Calculated properties

Calculations on a (11-20) film of Cs4KH5 (about 9 Å thick (on the ordered crystal's own axes)) with PBEsol+D3(BJ) (remark: doubtful) yield a calculated lowest direct bandgap of 2.558 eV.

With HISS+SOC, we obtain for the (110) facet of Pb3S2I2 (space group C2/m, monoclinic) (12.3 Å film) a calculated lowest direct bandgap of 2.261 eV.

Calculations on the (100) facet of Fr4RbBr5 (space group Immm, orthorhombic) (10.2 Å film) with hybrid DFT (HSE06) yield a calculated lowest direct bandgap of 4.575 eV.

Calculations on the (010) facet of In2Al3P4Sb (space group Cm, monoclinic) (6.1 Å film) with hybrid DFT (HSE06) yield a calculated lowest direct bandgap of 1.226 eV.

With optB88-vdW, we obtain for the (11-20) surface of AlBAs2 (space group R3m) (9.2 Å film) a calculated lowest direct bandgap of 0.926 eV.

Calculations on the (110) facet of Mg3BN3 (space group P4/mmm, tetragonal) (8.7 Å film) with BLYP yield a calculated lowest direct bandgap of 1.065 eV.

With DFT (LDA), we obtain for the (010) facet of Sc4STe5 (space group C2/m, monoclinic) (7.8 Å film) a calculated lowest direct bandgap of 0.234 eV.

With hybrid DFT (HSE06), we obtain for the (100) facet of Hg2ZnTe3 (space group I-4m2, tetragonal) (11.2 Å film) a calculated lowest direct bandgap of 1.322 eV.

With DFT (r2SCAN), we obtain for Li2PdBr6 (space group P-31m) a calculated lowest direct bandgap of 1.507 eV.

With MS-PBEl, we obtain for the (11-20) facet of YbAl2Si2 (space group P-3m1, trigonal) (4.1 Å film) (remark: 4f levels left out) a calculated lowest direct bandgap of 0.982 eV.

Calculations on Ba2HfSe4 (space group I4/mmm, tetragonal) with HISS yield a calculated lowest direct bandgap of 1.723 eV and a hole effective mass (harmonic mean over directions) of 0.703 m₀.

Calculations on KLi2F3 (space group I4/mmm, tetragonal) with hybrid DFT (HSE06) yield a calculated lowest direct bandgap of 9.403 eV and a hole effective mass (harmonic mean over directions) of 2.067 m₀.